Mg3Pt4Ge4 (Immm) by r²SCAN → small-sphere absorption in water over the 400–700 nm range 18 μm²/μm³, small-sphere absorption in water over the 700–1350 nm range 5.4 μm²/μm³